Computed values

RPBE on r²SCAN geometries run on Zr on Mo's site in amorphous Mo2C, mean over sites (remark: not checked against measurements; a learned potential made the glass; only 2 sites gave a value; sites were chosen for an easy hop of the host's atom) finished: E_bind to an adjacent Mo vacancy (> 0 for attraction) = 0.51 eV, hopping barrier to a neighbouring vacant Mo site = 0.71 eV, E_a(vacancy hop) − E_a(Mo self-hop), from barrier difference minus vacancy binding = -0.89 eV